DFT results

monoclinic Sn₄TeSe₂S (P2/m) / r²SCAN + spin-orbit coupling (remark: The undoped crystal's own electrons and holes change the coefficient by 10 μV/K or more up to 10¹⁹ per cm³ at 300 K, up to 10²⁰ at 600 K and up to 10²⁰ at 900 K, and the second set's often at heavier doping and lower temperature too. Those values, of which some even have their sign reversed, hang on the overlap, and on giving electrons and holes the same relaxation time. r2SCAN can close a real gap. HSE06 gives these bands no gap) / thermopower S at 300 K (undoped, direction of third-highest electrical conductivity): -48 uV/K / thermopower S at 600 K (undoped, direction of third-highest electrical conductivity): -47 uV/K / thermopower S at 900 K (undoped, direction of third-highest electrical conductivity): -13 uV/K